Calculated properties

With GGA-PBE, we obtain for Sr2SnNbO6 (P4/mmm) a DOS within ~0.2 eV of E$_F$ of 0.302 states/eV per atom.